Calculated properties

Measurements on unstrained MnO2 (pyrolusite, P42/mnm) find a band gap of 0.25 eV. HISS gives rutile manganese dioxide (+0.75% (001) biaxial strain) a calculated E$_{g}$ of 2.4 eV.